Simulation summary

1. Al3Sc (space group Pm-3m, No. 221), (100) surface plane, L12 structure, 16.3 Å slab, relaxed in the 1×1 cell, cut between atomic planes 2.04 Å apart, with Al and Sc outermost on one side and Al on the other, on the side cut with Al outermost, for the Al atom 2.04 Å below the outermost atom: r2SCAN outward relaxation relative to the bulk-terminated position 0.06 Å, in-plane shift Δr_∥ from the bulk lattice site 0.00 Å, Bader effective charge Q -0.41 e, nearest-neighbor Al-Al distance 2.887 Å
2. NiSi2, open step edge parallel to [11-2] between (111) terraces, fluorite structure, unreconstructed, terrace ending in a whole Si-Ni-Si layer, one layer high, from the vicinal (132) surface with terraces 7.6 Å wide, third lowest-energy edge termination in PBEsol at midway chemical potentials, whose least coordinated atom is Ni with 4 neighbours, with 1 fewer Si atom per period than the crystal and its terraces would have, mean over the Si atoms with 6 neighbours within 2.80 Å: PBEsol displacement u_⊥ from the bulk lattice site (normal to the vicinal plane, positive outwards) -0.12 Å, mean bond strain with respect to the bulk crystal -1.6 %
3. AlNi (space group Pm-3m, No. 221), [001]-oriented step edge on the (110) face, single-height unreconstructed steps separated by 10.1 Å terraces on (320), edge termination ranked second in stability by PBEsol at the centre of the chemical potential window, lowest coordination number 8 on Ni, 0.5 Al atoms missing per period with respect to bulk and terraces, evaluated at the Ni site having 11 neighbours out to 2.98 Å: PBEsol displacement u_⊥ from the bulk lattice site (normal to the vicinal plane, positive outwards) -0.01 Å, mean bond strain with respect to the bulk crystal -0.4 %, centre of the occupied d band (ε_d − E_F) -1.94 eV
4. Ru (space group Fm-3m, No. 225), (110) surface plane, surface relaxed with 1×1 periodicity, 16.1 Å slab terminated at a 1.34 Å interplanar gap, Ru lying 1.12 Å inward of the highest surface atom: r2SCAN outward relaxation relative to the bulk-terminated position 0.07 Å, in-plane shift Δr_∥ from the bulk lattice site 0.00 Å, Bader effective charge Q 0.00 e, nearest-neighbor Ru-Ru distance 2.572 Å
5. Si2W, [001]-oriented step edge on the (110) face, C11b structure, unreconstructed, one layer high, from the vicinal (210) surface with terraces 6.8 Å wide, mean over the W atoms with 8 neighbours within 3.13 Å: PBEsol displacement u_⊥ from the bulk lattice site (normal to the vicinal plane, positive outwards) -0.11 Å, mean bond strain with respect to the bulk crystal -1.4 %, centre of the occupied d band (ε_d − E_F) -2.41 eV
6. Al (space group Fm-3m, No. 225), [011]-oriented step edge on the (100) face, unreconstructed monatomic step, vicinal (11 -1 1) surface, terrace width 15.6 Å, Al atom with coordination number 7 (cutoff 3.41 Å): PBEsol displacement u_⊥ from the bulk lattice site (normal to the vicinal plane, positive outwards) -0.10 Å, mean bond strain with respect to the bulk crystal -1.0 %
7. CoSi2, close-packed A-step edge (square microfacet) on the (111) face, fluorite structure, unreconstructed, terrace ending in a whole Si-Co-Si layer, one layer high, from the vicinal (113) surface with terraces 5.4 Å wide, second lowest-energy edge termination in PBEsol at midway chemical potentials, whose least coordinated atom is Si with 5 neighbours, stoichiometric, for the Si atom with 9 neighbours within 2.76 Å: PBEsol displacement u_⊥ from the bulk lattice site (normal to the vicinal plane, positive outwards) 0.03 Å, mean bond strain with respect to the bulk crystal 0.1 %
8. Ir (space group Fm-3m), kink in the B step (close-packed, with a triangular microfacet) on the (111) surface, unreconstructed, from the vicinal (9 11 5) surface with kinks 6.8 Å apart and terraces 7.8 Å wide, for the Ir atom with 8 neighbours within 3.25 Å: PBEsol displacement u_⊥ from the bulk lattice site (normal to the vicinal plane, positive outwards) -0.10 Å, mean bond strain with respect to the bulk crystal -1.5 %, centre of the occupied d band (ε_d − E_F) -3.05 eV
9. AlRu (space group Pm-3m, No. 221), [001]-oriented step edge on the (110) face, single-height step on vicinal (210) with 6.3 Å wide terraces, no reconstruction, PBEsol lowest-energy edge at midpoint chemical potentials, minimum coordination number 8 at Al, 0.5 extra Al atoms per repeat unit with respect to the bulk and terraces, at the Al site with coordination number 11 within 3.09 Å: PBEsol displacement u_⊥ from the bulk lattice site (normal to the vicinal plane, positive outwards) -0.02 Å, mean bond strain with respect to the bulk crystal -0.4 %